DFT results

PBE0-D3(BJ)/SMD//B3LYP-D4 with no outer waters gives the conversion of aqueous [Cu(H2O)6]²⁺ to [Cu(C7H6N2)(OH)(H2O)4]⁺ by uptake of C7H5N2⁻ and loss of H2O (ligand, in any protonation state: benzimidazole) (remark: the same calculation in ωB97M-V/SMD missed its lab check; the method's mean absolute error on like measurements is 8.8 log units) a log K for binding at 25 °C of 15.5. ωB97M-V/C-PCM//B3LYP-D4 with no outer waters predicts that the conversion of aqueous [Sr(H2O)9]²⁺ to [Sr(C2H3O2)(H2O)8]⁺ by uptake of C2H3O2⁻ and loss of H2O (ligand, in any protonation state: acetate) (remark: the same calculation in ωB97M-V/SMD missed its lab check) has a log K for binding at 25 °C of 6.1. ωB97M-V/SMD//B3LYP-D4 with no outer waters predicts that the aqueous equilibrium [Mn(H2O)6]²⁺ + C3H3N2⁻ ⇌ [Mn(C3H4N2)(OH)(H2O)4]⁺ + H2O (ligand, in any protonation state: pyrazole) (remark: this method missed its lab check; the method's mean absolute error on like measurements is 8.1 log units) has a log K for binding at 25 °C of 10.9 and a ΔrG⦵(25 °C) of -62.0 kJ mol⁻¹. LC-ωPBE-D3(BJ)/SMD//B3LYP-D4 with no outer waters predicts that C2H3O2⁻ binding to [Al(H2O)6]³⁺ in water (giving [Al(C2H3O2)(H2O)5]²⁺ + H2O) (ligand, in any protonation state: acetate) (remark: the same calculation in ωB97M-V/SMD missed its lab check; the method's mean absolute error on like measurements is 8.8 log units) has a log K for binding at 25 °C of 13.8.